α-cristobalite SiO2(101) with 4.9 Si-CH3 per nm², etch step (*O)3Si(CH3) + HF(g) + HF(g) → (*O)2SiF(CH3) + *OH + HF(g) (HF breaking the Si-O back bond, with a second HF as the proton's relay), 1.63 nm² cell / HSE06-D3(BJ)//r²SCAN+rVV10 with a ωB97M-V cluster correction (remark: not checked against measurements; a better way to the gas may need less) / desorption energy of the gas-phase product 0.18 eV
Ge(100)-(2×1) bearing one H and one SH per dimer, with the SH groups lined up along one side of the row, etch step (*Ge)2(*GeH)Ge(SH) + HF(g) + H2O(g) → (*Ge)(*GeH)GeF(SH) + *GeH + H2O(g) (HF breaking the Ge-Ge back bond, with H2O as the proton's relay), starting bond lengths at the Ge site: S 2.26, Ge 2.45, Ge 2.46, Ge 2.50 Å, 1.28 nm² cell / rev-vdW-DF2//r²SCAN+rVV10 (remark: not checked against measurements; a better way to the gas may need less) / product desorption energy 0.44 eV
amorphous Si3N4 with F and NH surface densities of 4.3 and 4.3 nm⁻², respectively, etch step (*N)2(*NH)SiF + HF(g) + HF(g) → (*N)(*NH)SiF2 + *NH + HF(g) (HF breaking the Si-N back bond (to *N), with a second HF as the proton's relay), fourfold-coordinated Si, initially 1.59 Å from F and 1.69/1.80/1.84 Å from its N neighbors, 1.80 Å bond dissociates, 1.16 nm² simulation cell / HSE06-D3(BJ)//r²SCAN+rVV10 (remark: not checked against measurements; a better way to the gas may need less; a ligand bridges two atoms, which the equation doesn't show; its edge-sharing tetrahedra may be unusually reactive; one patch of a glass that a learned potential made; one site of one small amorphous model; the surface is metastable, as it has a lower form) / desorption energy of the gas-phase product 0.50 eV
bare Al(111) surface, reaction F* + BF2* → BF3 (ligand's removal by a reducing agent's fragment; following BF3 → BF2* + F*; the grafted B is bonded to one Al of the surface), 1.10 nm² surface cell / rev-vdW-DF2//r²SCAN+rVV10 (remark: not checked against measurements; includes a rearrangement after desorption) / desorption energy of the gaseous product -0.11 eV
hydroxylated α-Al2O3(0001), with 15.3 bridging OH per nm², reaction O-H* + TiCp(NMe2)3 → O-Ti(C5H5)(NMe2)2* + HNMe2 (first ligand exchange), 1.37 nm² supercell / rev-vdW-DF2//r²SCAN+rVV10 (remark: not checked against measurements; includes a rearrangement after desorption; other bonds change too) / desorption energy of the gas-phase product -0.51 eV